Compound; Symmetry; Case; Theory; Remark; Result
(101)-oriented SrMnAsF surface; P4/nmm; terminated by Sr over MnF, from the bulk band edges; HSE; -; E_vac − E_CBM 1.0 eV
RuIn3; P42/mnm; neutral ruthenium-site vacancy (V_Ru), under ruthenium-rich conditions; r²SCAN; -; variation of the total magnetic moment 0.0 μB
MgGe2O5; P-1; interstitial O; r2SCAN with HSE06 band edges; -; "double acceptor level (-/2-) above Ev 3.31 eV; double acceptor level (-/2-) below Ec 1.36 eV"
K2ZrSi3O9; P63/m; barium dopant on a potassium site (Ba_K); r2SCAN with HSE06 band edges; further charges may be stable; emission FWHM at 300 K for hole capture in charge state 0 0.79 eV
AgHg2AlTe4; I-42m; mercury on the silver site (Hg_Ag); r2SCAN+rVV10 with HSE06 band edges; -; "donor level (+/0) above Ev 0.96 eV; donor ionization energy (+/0) 0.00 eV"
CdGa4As4S; R3m; fluorine dopant on a sulfur site (F_S); r2SCAN with HSE06 band edges; -; "zero-phonon energy for hole capture at a centre of charge -1 0.81 eV; relaxation energy E_rel (hole capture, initial charge -1) 0.29 eV; average vibrational quantum for hole capture by a center of charge -1 20 meV; lower bound to the Huang-Rhys S factor for hole capture at a centre in charge state -1 14.7; ΔEb (classical, nonradiative hole capture, q = -1) 0.23 eV; luminescence band maximum for radiative capture of a hole by the defect with charge -1 0.52 eV"
AlN; -; cerium dopant on an aluminum site (Ce_Al); DD-RSH-CAM; -; "0–0 transition energy for electron capture starting from charge state +1 3.33 eV; lattice reorganization energy λ (e⁻ capture, initial q = +1) 0.86 eV; average vibrational quantum for electron capture by a centre of charge +1 91 meV; lower limit on the Huang–Rhys factor for electron capture by a center of charge +1 9.4; classical nonradiative multiphonon (NMP) barrier for electron capture in charge state +1 1.78 eV; PL peak position for radiative electron capture by the +1 charge state 2.47 eV"
TiSnO3; P21/m; titanium-site vacancy (V_Ti); r2SCAN+rVV10 with HSE06 band edges; further charges may be stable; "number of unpaired electrons in the +1 charge state 1; number of unpaired electrons in the 0 charge state 0.00; number of unpaired electrons in the -2 charge state 0.00; number of unpaired electrons in the -4 charge state 0.00"